DFT results

We ran DFT-HSE06 on Ta on Al's site in amorphous Al2O3 (remark: this method missed its lab check; a learned potential made the glass) and found that its SD of vertical charge transition level from E_VBM across defect sites (q: +2 → +1) is 0.17 eV, its SD of vertical charge transition level from E_VBM across defect sites (q: +1 → +2) is 0.26 eV, its SD of vertical charge transition level from E_VBM across defect sites (q: 0 → +1) is 0.43 eV and its SD of vertical charge transition level from E_VBM across defect sites (q: -1 → 0) is 0.34 eV.
We ran DFT-HSE06 on an Al self-interstitial (Al_i) in amorphous Al50N50 (remark: this method missed its lab check in oxides; a learned potential made the glass; only 3 of 6 sites gave a value) and found that its SD of vertical charge transition level from E_VBM across defect sites (q: +1 → +2) is 0.84 eV.